First-principles data

Within MS0, Cs4KCuO2Te (P4/mmm, #123) (remark: doubtful: it includes the strain energy of another functional's geometry) is found to have an enthalpy of formation of -1.12 eV per atom.
Co2CrSe4 (P-42m, #111) was studied in rVV10, where its C13 equals 20.37 GPa, its C33 equals 32.30 GPa, its C44 equals 5.39 GPa, its max. atomic spin moment ms equals 0.890 Bohr magnetons and its ν (Hill average) equals 0.336.
Sc2HfZnN (P4/mmm) was studied in PBEsol+SOC, where its density of states N(E) averaged over approximately EF ± 0.2 eV equals 0.378 states/eV per atom.
Within DFT (PBEsol), TaRh2B4 (Immm, #71) is found to have a θD from the mean sound velocity of 623.2 K.
delta-WN (P-6m2, #187) (-1% equibiaxial strain in (10-10)) was studied in hybrid DFT (HSE06), where its softest optical mode frequency at q = 0 (negative if unstable) equals 497.2 cm⁻¹.
Ba2CaNbS6 (C2/m, #12) was studied in r²SCAN-L, where its density of states N(E) averaged over approximately EF ± 0.2 eV equals 0.865 states/eV per atom.
AgHg2GaTe4 (I-42m, #121) was studied in hybrid DFT (HSE06), where its theoretical energy gap equals 0.55 eV.
Within DFT (r2SCAN), Ti2Ta2C3 (C2/m) (on the lattice of Cr2Ta2C3) (remark: without LO-TO splitting) is found to have a maximum zone-center phonon frequency (no LO-TO splitting) of 921 cm⁻¹.
HfSnO4 (Cmmm, #65) (3 GPa) was studied in DFT (PBEsol), where its softest optical mode frequency at q = 0 (negative if unstable) equals 108.5 cm⁻¹, its lattice thermal conductivity (κxx + κyy + κzz)/3 at 300 K equals 31.41 W m-1 K-1 and its average lattice thermal conductivity of the isotopically pure crystal at 300 K equals 31.99 W m-1 K-1.
Se (P42/mnm) was studied in r²SCAN+D3(BJ) (remark: doubtful), where its lattice parameter c equals 3.222 Å.
Nb2VMn3 (P4/mmm, #123) (+3% equibiaxial strain in (110)) was studied in hybrid DFT (HSE06) (remark: without LO-TO splitting), where its maximum zone-center phonon frequency (no LO-TO splitting) equals 339 cm⁻¹.
MgLi2SnTe4 (I-4) was studied in v2-sregTM, where its hole effective mass mh* harmonically averaged over directions equals 0.456 m0.